Computed values

1. Ir(111) surface carrying 15.7 adsorbed fluorine atoms per nm², with no termination before adsorption, removal of one surface atom as IrF(g), A = 0.76 nm² per surface cell: rev-vdW-DF2//r²SCAN+rVV10 (remark: not checked against measurements; an upper bound) removal energy at the easiest site found, with any ligands taken from the surface 7.27 eV
2. restructured bare (010) surface of β-Ga2O3 following adsorption of 2.9 molecules of HF per square nanometer, removal of one surface atom as H2O(g), A = 1.37 nm² per surface cell: rev-vdW-DF2//r²SCAN+rVV10 (remark: not checked against measurements; a rebuilt layer, which a real surface needn't reach; an upper bound) removal energy at the easiest site found, with any ligands taken from the surface 2.12 eV
3. Si(111):H (one H per top Si atom) after 2.6 nm⁻² of the H is displaced by Cl, removal of one surface atom as SiCl(g), A = 1.15 nm² per surface cell: r²SCAN+rVV10 (remark: not checked against measurements; an upper bound) removal energy at the easiest site found, with any ligands taken from the surface 6.39 eV
4. initially bare CoSi2(111), ending in a Si-Co-Si trilayer, after adsorbing 24.6 F per nm², removal of one surface atom as SiF4(g), A = 1.10 nm² per surface cell: rev-vdW-DF2//r²SCAN+rVV10 (remark: not checked against measurements; a rebuilt layer, which a real surface needn't reach; an upper bound; r2SCAN+rVV10's magnetism here may be an artefact) removal energy at the easiest site found, with any ligands taken from the surface -0.18 eV
5. initially clean diamond(100)-(2×1) with symmetric dimers after adsorption of 15.8 F atoms per nm², removal of one surface atom as CF2(g), A = 1.01 nm² per surface cell: r²SCAN+rVV10 (remark: not checked against measurements; an upper bound; r2SCAN+rVV10's magnetism here may be an artefact) removal energy at the easiest site found, with any ligands taken from the surface 7.65 eV
6. Al(110) surface carrying 1.1 adsorbed iodine atoms per nm², with no termination before adsorption, removal of one surface atom as Al(g), A = 0.90 nm² per surface cell: RPBE//r²SCAN+rVV10 (remark: not checked against measurements; an upper bound) removal energy at the easiest site found, with any ligands taken from the surface 3.22 eV
7. H-terminated Si0.5Ge0.5(100)-(2×1) surface with one H per dimer atom, removal of one surface atom as GeH(g), A = 1.23 nm² per surface cell: r²SCAN+rVV10 (remark: not checked against measurements; an upper bound; one random arrangement of the alloy) removal energy at the easiest site found, with any ligands taken from the surface 5.93 eV
8. Br/Ge(100), coverage 4.7 Br nm⁻², adsorbed on the clean p(2×2) buckled-dimer reconstruction, removal of one surface atom as GeBr(g), A = 1.28 nm² per surface cell: rev-vdW-DF2//r²SCAN+rVV10 (remark: not checked against measurements; an upper bound) removal energy at the easiest site found, with any ligands taken from the surface 3.52 eV
9. Mo(110) surface carrying 28.6 adsorbed fluorine atoms per nm², with no termination before adsorption, removal of one surface atom as MoF2(g), A = 0.84 nm² per surface cell: r²SCAN+rVV10 (remark: not checked against measurements; a rebuilt layer, which a real surface needn't reach; an upper bound) removal energy at the easiest site found, with any ligands taken from the surface 3.97 eV
10. rearranged model of OH-containing a-SiO2 with HF adsorbed at an areal density of 2.8 nm⁻², removal of one surface atom as H2O(g), A = 1.45 nm² per surface cell: rev-vdW-DF2//r²SCAN+rVV10 (remark: not checked against measurements; a rebuilt layer, which a real surface needn't reach; an upper bound; one patch of a glass that a learned potential made) removal energy at the easiest site found, with any ligands taken from the surface 0.48 eV
11. initially clean monoclinic ZrO2(-111) with 3.0 HCl per nm² adsorbed, removal of one surface atom as H2O(g), A = 1.33 nm² per surface cell: HSE06//r²SCAN+rVV10 (remark: not checked against measurements; an upper bound) removal energy at the easiest site found, with any ligands taken from the surface 1.63 eV
12. AlN(10-10) (initially clean) + 3.2 HBr(ads) per nm², removal of one surface atom as AlBr3(g), A = 0.93 nm² per surface cell: RPBE//r²SCAN+rVV10 (remark: not checked against measurements; an upper bound) removal energy at the easiest site found, with any ligands taken from the surface 5.72 eV
13. initially bare NiAl(110), after adsorbing 17.3 S per nm², removal of one surface atom as Ni(g), 0.92 nm² cell: r²SCAN+rVV10 (remark: not checked against measurements; a rebuilt layer, which a real surface needn't reach; an upper bound; r2SCAN+rVV10's magnetism here may be an artefact) removal energy at the easiest site found, with any ligands taken from the surface 4.87 eV
14. amorphous HfO2 with 6.7 OH per nm², after adsorbing 5.0 HCl per nm², removal of one surface atom as HfCl4(g), 1.20 nm² cell: RPBE//r²SCAN+rVV10 (remark: not checked against measurements; a rebuilt layer, which a real surface needn't reach; an upper bound; one patch of a glass that a learned potential made) removal energy at the easiest site found, with any ligands taken from the surface 1.65 eV
15. initially bare wurtzite ZnO(10-10), after replacing 3.0 O per nm² by 2 Br each, removal of one surface atom as ZnBr2(g), 1.34 nm² cell: RPBE//r²SCAN+rVV10 (remark: not checked against measurements; a rebuilt layer, which a real surface needn't reach; an upper bound) removal energy at the easiest site found, with any ligands taken from the surface 1.22 eV
16. Cu(111) surface carrying 18.2 adsorbed oxygen atoms per nm², with no termination before adsorption, removal of one surface atom as Cu(g), A = 0.66 nm² per surface cell: RPBE//r²SCAN+rVV10 (remark: not checked against measurements; a rebuilt layer, which a real surface needn't reach; an upper bound; its electronic state is in doubt; r2SCAN+rVV10's magnetism here may be an artefact) removal energy at the easiest site found, with any ligands taken from the surface 2.97 eV